Calculated properties

At the DFT (r2SCAN) level, Al3Sc (Pm-3m) (L12 structure, in uniaxial strain normal to (100), lateral lattice held) (remark: not checked against measurements; in r2SCAN an instability sets in before the peak) shows an ideal strength in uniaxial strain (first peak of the true stress) of 19.2 GPa, an engineering tensile strain at the peak stress of 30 % and a ratio of the ideal strength to the longitudinal modulus of 0.093.

At the RPBE level, niobium mononitride (Fm-3m, #225) (uniaxial strain ε<sub>zz</sub>, z ⊥ (111), ε<sub>xx</sub> = ε<sub>yy</sub> = ε<sub>xy</sub> = 0) (remark: not checked against measurements; in r2SCAN the structure is unstable, or nearly so, even before it's strained; another distortion may set in much earlier; earlier instabilities weren't tested) shows an ideal strength in uniaxial strain (first peak of the true stress) of 75.2 GPa and an engineering tensile strain at the peak stress of 51 %.

According to DFT (r2SCAN), InAs (F-43m) (in uniaxial strain normal to (111), lateral lattice held) (remark: not checked against measurements) has an ideal strength in uniaxial strain (first peak of the true stress) of 9.99 GPa, an engineering tensile strain at the peak stress of 15 % and a ratio of the ideal strength to the longitudinal modulus of 0.092.

According to DFT (r2SCAN), tungsten carbide (P-6m2, #187) (WC structure, strained along the (10-10) normal, in-plane lattice vectors fixed) (remark: not checked against measurements) has an ideal strength in uniaxial strain (first peak of the true stress) of 75.8 GPa, an engineering tensile strain at the peak stress of 21 % and a ratio of the ideal strength to the longitudinal modulus of 0.103.